Computed values

According to GGA-PBEsol, an atomically thin sheet of CrTaSe4 has a magnetic moment per atom of 0.41 μ_B/atom.